| Compound | Symmetry | System | Method | Result |
|---|---|---|---|---|
| Hf1 N3 Nb1 Zr1 | P3m1 | - | PET-OMat-S (machine-learned potential) | elastic tensor component C44 172.0 GPa; maximum zone-centre phonon frequency ω_max of the modelled cell 519.2 cm⁻¹; Poisson's ratio (Voigt–Reuss–Hill average) 0.296; isotropic aggregate VP 6.564 km/s; S-wave velocity of the polycrystalline material 3.536 km/s; elastic Debye temperature θD 519.0 K |
| indium(II) selenide (InSe) | - | 2D form | PBEsol+D3(BJ) | ionisation energy 5.83 eV |
| Al2 Na6 Zn1 | C2/m | - | SevenNet-l3i5 (machine-learned potential) | shear modulus (VRH average) 6.67 GPa; VRH Young's modulus 17.80 GPa; maximum zone-centre phonon frequency ω_max of the modelled cell 268.3 cm⁻¹; Poisson's ratio (Voigt–Reuss–Hill average) 0.334; isotropic aggregate VP 3.956 km/s; S-wave velocity of the polycrystalline material 1.973 km/s |
| Ag2 Au2 Pt1 | P2/c | 2 + 2 superlattice | PBEsol | enthalpy of formation -0.03 eV atom⁻¹ |